Calculations on Bi substituting for Te (site 1 of 3) in Cd4Hg4S5Te3 (Pm) (1 in 6) with HSE03 yield a theoretical ε(lowest unoccupied) − ε(highest occupied) of 0.000 eV.

Calculations on Al incorporated on the Zn sublattice in ordered Cd0.5Zn0.5O (P-4m2, no. 115) (1/8 substitution) with PBEsol+D3(BJ) yield a theoretical ε(lowest unoccupied) − ε(highest occupied) of 0.000 eV.

Calculations on Pb incorporated on the Sn sublattice in wurtzite-stannite Ag2HgSnSe4 (1/4 substitution) with r²SCAN+rVV10 yield a theoretical ε(lowest unoccupied) − ε(highest occupied) of 0.025 eV.

Calculations on Bi incorporated on the Se sublattice in Cu2GaAlSe4 (I-42m, no. 121) (1/16 substitution) with HSE06 yield a theoretical ε(lowest unoccupied) − ε(highest occupied) of 0.000 eV.